We ran ωB97M(2) with measured sublimation enthalpies on the reaction NiCp2(g) + 10 HCOOH(g) → Ni(s) + 20 CO(g) + 15 H2(g) (remark: the same calculation in ωB97M-V missed its lab check) and found that its enthalpy change of the reaction at 298 K is 13.95 eV.